Computed values

Calculations on PO adsorbed on Ru(10-15) with rev-vdW-DF2 yield a d(O_ads–Ru_surf), shortest of 2.23 Å, a d(P_ads–Ru_surf), shortest of 2.38 Å and an internal O-P bond length of the adsorbate of 1.57 Å.